Computed values

compound; symmetry; system; functional; result
CoNiO2; R-3m; (11-20) in-plane biaxial strain of +1.2%; rigid-ion Morse (force field); "strain energy 2.916 meV per atom; half-trace of the in-plane stress tensor (compression negative) 4.094 GPa"
HfTiO4; Pmn21; +2.25% shear deformation between [001] and [010]; DFT (LDA); "strain energy 0.333 meV per atom; τ_shear 0.292 GPa"
β-Ge3N4; -; (0001) in-plane biaxial strain of -0.5%; DFT-PBE; "strain energy 0.974 meV per atom; half-trace of the in-plane stress tensor (compression negative) -1.975 GPa; hole effective mass (harmonic mean over directions) 1.663 m_e"
wurtzite InN; P63mc; -2.25% biaxial strain in the (0001) plane; DFT-PBE; "strain energy 13.00 meV per atom; half-trace of the in-plane stress tensor (compression negative) -5.824 GPa"
TaAsO5; Pnma; +3.6% shear deformation between [100] and [001]; PET-MAD-S 1.6 (machine-learned potential); "strain energy 2.129 meV per atom; τ_shear 1.422 GPa"
thortveitite-type In2Ge2O7; -; under uniaxial strain of -2% in the [010] direction; DFT-PBEsol; "strain energy 1.570 meV per atom; σ_uniaxial (tensile > 0) -1.739 GPa"
In2ScAlN4; Cm; under uniaxial strain of +2% in the [100] direction; DFT-PBE; "strain energy 2.835 meV per atom; σ_uniaxial (tensile > 0) 3.229 GPa"
MoReSe3S; -; 2D sheet, +2.4% uniaxial strain along the shortest lattice vector; PET-MAD-S 1.6 (machine-learned potential); "strain energy -7.922 meV per atom; uniaxial membrane stress (negative in compression) -0.257 N/m"
YLu2F9; P-3m1; +1% uniaxial strain along [11-20]; SevenNet-l3i5 (machine-learned potential); "strain energy 0.563 meV per atom; σ_uniaxial (tensile > 0) 1.256 GPa"
Ga5AlAs6; R3; (0001) in-plane biaxial strain of +3.6%; DFT-PBE; "strain energy 26.50 meV per atom; half-trace of the in-plane stress tensor (compression negative) 4.577 GPa"
Y3LuO6; R3; +1.2% biaxial strain in the (0001) plane; MACE-MPA-0 (machine-learned potential); "strain energy 3.832 meV per atom; half-trace of the in-plane stress tensor (compression negative) 3.482 GPa"
NbSnSe2Te2; -; sheet, +2.4% biaxial strain in its plane; SevenNet-l3i5 (machine-learned potential); "strain energy 6.519 meV per atom; mean normal membrane stress (tension positive) 0.915 N/m"
Cu2SiO4; I41/amd; +2.4% biaxial strain in the (001) plane; SevenNet-l3i5 (machine-learned potential); "strain energy 10.34 meV per atom; half-trace of the in-plane stress tensor (compression negative) 6.457 GPa"
Ru4GeSi3; R3; +3% biaxial strain in the (0001) plane; DFT-PBEsol; "strain energy 30.82 meV per atom; half-trace of the in-plane stress tensor (compression negative) 11.97 GPa"
KNaH2; P4/mmm; +4.5% shear strain between [110] and [001]; BLYP+D3(BJ); "strain energy 1.580 meV per atom; τ_shear 0.663 GPa"
hexagonal Y2O3; P-3m1; +3% shear deformation between [11-20] and [0001]; DFT-PBEsol; "strain energy 3.261 meV per atom; τ_shear 2.625 GPa"